ZnPdHf in #63
functional: r2SCAN meta-GGA
n(Hf 5d) per atom summed over filled states: 3.2
hafnium 5d band centre (filled states only, Fermi level at zero): -2.62 eV
n(Pd 4d) per atom summed over filled states: 9.2
palladium 4d band centre (filled states only, Fermi level at zero): -4.27 eV
n(Zn 3d) per atom summed over filled states: 9.9
zinc 3d band centre (filled states only, Fermi level at zero): -7.57 eV

In2Pt9Fe in #123
functional: r2SCAN meta-GGA
n(In 5p) per atom summed over filled states: 2.1
indium 5p band centre (filled states only, Fermi level at zero): -4.75 eV

Ta8Co in I4/mmm
functional: r2SCAN meta-GGA
n(Ta 5d) per atom summed over filled states: 4.1
tantalum 5d band centre (filled states only, Fermi level at zero): -1.88 eV
n(Co 3d) per atom summed over filled states: 7.7
cobalt 3d band centre (filled states only, Fermi level at zero): -2.36 eV

FeRbCsCl4 in #2
functional: r2SCAN+U+rVV10
n(Cs 5p) per atom summed over filled states: 6.0
barycentre of the filled part of the Cs 5p band referenced to the valence band edge E_v: -7.41 eV
n(Rb 4p) per atom summed over filled states: 6.0
barycentre of the filled part of the Rb 4p band referenced to the valence band edge E_v: -10.00 eV
n(Fe 3d) per atom summed over filled states: 6.2
barycentre of the filled part of the Fe 3d band referenced to the valence band edge E_v: -3.67 eV

RuPuAgO6 in #15
functional: r2SCAN+U
n(Ag 4d) per atom summed over filled states: 9.4
barycentre of the filled part of the Ag 4d band referenced to the valence band edge E_v: -3.04 eV
n(Pu 6d) per atom summed over filled states: 1.4
barycentre of the filled part of the Pu 6d band referenced to the valence band edge E_v: -4.38 eV
n(Pu 5f) per atom summed over filled states: 4.8
barycentre of the filled part of the Pu 5f band referenced to the valence band edge E_v: -1.85 eV

Sc2Ga3Sn3 in Pmmm
functional: r2SCAN meta-GGA
n(Sc 3d) per atom summed over filled states: 2.0
scandium 3d band centre (filled states only, Fermi level at zero): -2.16 eV
n(Ga 4s) per atom summed over filled states: 1.3
gallium 4s band centre (filled states only, Fermi level at zero): -5.72 eV
n(Ga 4p) per atom summed over filled states: 2.0
gallium 4p band centre (filled states only, Fermi level at zero): -3.71 eV

Ga4Au3NiY2 in #115
functional: r2SCAN meta-GGA
n(Y 4d) per atom summed over filled states: 2.0
yttrium 4d band centre (filled states only, Fermi level at zero): -2.50 eV
n(Ni 3d) per atom summed over filled states: 8.9
nickel 3d band centre (filled states only, Fermi level at zero): -1.62 eV
n(Au 5d) per atom summed over filled states: 9.5
gold 5d band centre (filled states only, Fermi level at zero): -5.55 eV

InMnSr2Se5 in #36
functional: r2SCAN+rVV10
n(Mn 3d) per atom summed over filled states: 5.3
manganese 3d band centre (filled states only, Fermi level at zero): -3.20 eV
n(In 5s) per atom summed over filled states: 1.0
indium 5s band centre (filled states only, Fermi level at zero): -6.58 eV
n(In 5p) per atom summed over filled states: 1.6
n(Se 4p) per atom summed over filled states: 4.9

AuPt4La5 in #71
functional: r2SCAN meta-GGA
n(Au 5d) per atom summed over filled states: 9.5
gold 5d band centre (filled states only, Fermi level at zero): -5.24 eV

PbBiS2F in P4/nmm
functional: r2SCAN+rVV10
n(Bi 6p) per atom summed over filled states: 1.9
barycentre of the filled part of the Bi 6p band referenced to the valence band edge E_v: -3.23 eV
n(S 3p) per atom summed over filled states: 4.6
barycentre of the filled part of the S 3p band referenced to the valence band edge E_v: -2.02 eV
n(F 2p) per atom summed over filled states: 5.6
barycentre of the filled part of the F 2p band referenced to the valence band edge E_v: -4.12 eV

CrNa2SbTe4 in #10
functional: r2SCAN+rVV10
n(Cr 3d) per atom summed over filled states: 4.8
barycentre of the filled part of the Cr 3d band referenced to the valence band edge E_v: -2.39 eV
n(Sb 5s) per atom summed over filled states: 1.9
barycentre of the filled part of the Sb 5s band referenced to the valence band edge E_v: -8.65 eV
n(Sb 5p) per atom summed over filled states: 2.6
n(Te 5s) per atom summed over filled states: 1.8

Ga2PtPd2 in #36
functional: r2SCAN meta-GGA
n(Pd 4d) per atom summed over filled states: 9.3
palladium 4d band centre (filled states only, Fermi level at zero): -3.36 eV
n(Pt 5d) per atom summed over filled states: 9.0
platinum 5d band centre (filled states only, Fermi level at zero): -3.54 eV
n(Ga 4s) per atom summed over filled states: 1.1
gallium 4s band centre (filled states only, Fermi level at zero): -7.14 eV

V2GdK2RbO8 in #164
functional: r2SCAN meta-GGA
n(Gd 4f) per atom summed over filled states: 7.1
barycentre of the filled part of the Gd 4f band referenced to the valence band edge E_v: -1.82 eV
n(V 3d) per atom summed over filled states: 3.0
barycentre of the filled part of the V 3d band referenced to the valence band edge E_v: -2.72 eV
n(O 2p) per atom summed over filled states: 4.9
barycentre of the filled part of the O 2p band referenced to the valence band edge E_v: -1.63 eV

Al2Fe3W2 in #160
functional: r2SCAN meta-GGA
n(W 5d) per atom summed over filled states: 4.9
barycentre of the filled part of the W 5d band referenced to the valence band edge E_v: -2.77 eV
n(Fe 3d) per atom summed over filled states: 7.0
barycentre of the filled part of the Fe 3d band referenced to the valence band edge E_v: -1.68 eV
n(Al 3p) per atom summed over filled states: 2.4
barycentre of the filled part of the Al 3p band referenced to the valence band edge E_v: -3.11 eV

Hf2MoAl in P4/mmm
functional: r2SCAN meta-GGA
n(Hf 5d) per atom summed over filled states: 3.0
hafnium 5d band centre (filled states only, Fermi level at zero): -1.89 eV
n(Mo 4d) per atom summed over filled states: 5.4
molybdenum 4d band centre (filled states only, Fermi level at zero): -1.60 eV
n(Al 3p) per atom summed over filled states: 2.3
aluminum 3p band centre (filled states only, Fermi level at zero): -2.52 eV

CrZnBi2O6 in #8
functional: r2SCAN+U
n(Bi 6s) per atom summed over filled states: 1.8
barycentre of the filled part of the Bi 6s band referenced to the valence band edge E_v: -8.96 eV
n(Bi 6p) per atom summed over filled states: 1.4
barycentre of the filled part of the Bi 6p band referenced to the valence band edge E_v: -4.08 eV
n(Zn 3d) per atom summed over filled states: 9.9
barycentre of the filled part of the Zn 3d band referenced to the valence band edge E_v: -5.14 eV

ZrAu6Al2 in P-3m1
functional: r2SCAN meta-GGA
n(Zr 4d) per atom summed over filled states: 3.2
zirconium 4d band centre (filled states only, Fermi level at zero): -2.68 eV
n(Au 5d) per atom summed over filled states: 9.7
gold 5d band centre (filled states only, Fermi level at zero): -4.89 eV
n(Al 3p) per atom summed over filled states: 2.5
aluminum 3p band centre (filled states only, Fermi level at zero): -3.94 eV

Ga3Pd2 in #164
functional: r2SCAN meta-GGA
n(Pd 4d) per atom summed over filled states: 9.2
palladium 4d band centre (filled states only, Fermi level at zero): -3.91 eV
n(Ga 4s) per atom summed over filled states: 1.1
gallium 4s band centre (filled states only, Fermi level at zero): -6.92 eV
n(Ga 4p) per atom summed over filled states: 2.0
gallium 4p band centre (filled states only, Fermi level at zero): -3.87 eV

ZnCoCaP in #129
functional: r2SCAN meta-GGA
n(Co 3d) per atom summed over filled states: 8.0
cobalt 3d band centre (filled states only, Fermi level at zero): -2.35 eV
n(Zn 3d) per atom summed over filled states: 10
zinc 3d band centre (filled states only, Fermi level at zero): -7.38 eV
n(P 3p) per atom summed over filled states: 4.1
phosphorus 3p band centre (filled states only, Fermi level at zero): -4.46 eV

Ni12Fe3Ge in #123
functional: r2SCAN meta-GGA
n(Fe 3d) per atom summed over filled states: 6.6
iron 3d band centre (filled states only, Fermi level at zero): -3.85 eV
n(Ni 3d) per atom summed over filled states: 8.8
nickel 3d band centre (filled states only, Fermi level at zero): -2.43 eV
n(Ge 4s) per atom summed over filled states: 1.5
germanium 4s band centre (filled states only, Fermi level at zero): -9.95 eV

Sc6InGa2 in Immm
functional: r2SCAN meta-GGA
n(Sc 3d) per atom summed over filled states: 1.8
scandium 3d band centre (filled states only, Fermi level at zero): -1.26 eV
n(In 5s) per atom summed over filled states: 1.2
indium 5s band centre (filled states only, Fermi level at zero): -5.94 eV
n(In 5p) per atom summed over filled states: 2.9
indium 5p band centre (filled states only, Fermi level at zero): -2.05 eV

Ba2Pt6GeB in R-3m
functional: r2SCAN meta-GGA
n(Ba 5p) per atom summed over filled states: 6.0
barium 5p band centre (filled states only, Fermi level at zero): -13.09 eV
n(Pt 5d) per atom summed over filled states: 9.1
platinum 5d band centre (filled states only, Fermi level at zero): -3.21 eV
n(Ge 4s) per atom summed over filled states: 1.5
germanium 4s band centre (filled states only, Fermi level at zero): -9.52 eV

MnTiSi in #189
functional: r2SCAN meta-GGA
n(Ti 3d) per atom summed over filled states: 3.0
titanium 3d band centre (filled states only, Fermi level at zero): -1.89 eV
n(Mn 3d) per atom summed over filled states: 5.7
manganese 3d band centre (filled states only, Fermi level at zero): -2.74 eV
n(Si 3p) per atom summed over filled states: 3.3
silicon 3p band centre (filled states only, Fermi level at zero): -3.48 eV

Rh6Y5La in #71
functional: r2SCAN meta-GGA
n(Rh 4d) per atom summed over filled states: 8.4
rhodium 4d band centre (filled states only, Fermi level at zero): -2.40 eV

CuLa3O6 in #10
functional: r2SCAN meta-GGA
n(La 5d) per atom summed over filled states: 1.2
barycentre of the filled part of the La 5d band referenced to the valence band edge E_v: -2.17 eV
n(La 4f) per atom summed over filled states: 0.2
barycentre of the filled part of the La 4f band referenced to the valence band edge E_v: -1.20 eV
n(Cu 3d) per atom summed over filled states: 9.0
barycentre of the filled part of the Cu 3d band referenced to the valence band edge E_v: -3.01 eV

AlK3Sb2 in #72
functional: r2SCAN+rVV10
n(K 3p) per atom summed over filled states: 6.0
barycentre of the filled part of the K 3p band referenced to the valence band edge E_v: -14.77 eV
n(Al 3p) per atom summed over filled states: 2.0
n(Sb 5s) per atom summed over filled states: 1.6
barycentre of the filled part of the Sb 5s band referenced to the valence band edge E_v: -8.25 eV
n(Sb 5p) per atom summed over filled states: 4.3

Sn3NiBa in #31
functional: r2SCAN meta-GGA
n(Sn 5p) per atom summed over filled states: 2.9
tin 5p band centre (filled states only, Fermi level at zero): -2.46 eV

Ti3La2O9 in #176
functional: r2SCAN meta-GGA
n(La 5d) per atom summed over filled states: 1.1
barycentre of the filled part of the La 5d band referenced to the valence band edge E_v: -2.22 eV
n(La 4f) per atom summed over filled states: 0.2
barycentre of the filled part of the La 4f band referenced to the valence band edge E_v: -1.29 eV
n(Ti 3d) per atom summed over filled states: 2.1
barycentre of the filled part of the Ti 3d band referenced to the valence band edge E_v: -2.53 eV

cubic SnK2Cl6
functional: r2SCAN+rVV10
n(K 3p) per atom summed over filled states: 6.0
barycentre of the filled part of the K 3p band referenced to the valence band edge E_v: -11.57 eV
n(Sn 5s) per atom summed over filled states: 1.0
barycentre of the filled part of the Sn 5s band referenced to the valence band edge E_v: -7.76 eV
n(Sn 5p) per atom summed over filled states: 1.8
n(Cl 3p) per atom summed over filled states: 5.5

AlTaTiC in #164
functional: r2SCAN meta-GGA
n(C 2p) per atom summed over filled states: 3.3
carbon 2p band centre (filled states only, Fermi level at zero): -4.24 eV

Pb2In3RhLa3 in #189
functional: r2SCAN meta-GGA
n(Pb 6p) per atom summed over filled states: 2.7
lead 6p band centre (filled states only, Fermi level at zero): -2.18 eV

Sc4Nb2Ge3C3 in C2/c
functional: r2SCAN meta-GGA
n(Sc 3d) per atom summed over filled states: 1.8
n(Nb 4d) per atom summed over filled states: 4.1
n(Ge 4s) per atom summed over filled states: 1.5
germanium 4s band centre (filled states only, Fermi level at zero): -8.48 eV
n(Ge 4p) per atom summed over filled states: 2.9
germanium 4p band centre (filled states only, Fermi level at zero): -2.74 eV